Simulation summary

Co5Al3Ga3 [Imm2] / OFR2 (remark: doubtful: it includes the strain energy of another functional's geometry) / mixing energy relative to Co5Ga6 and Co5Al6 in the Immm structure: -6.038 meV atom⁻¹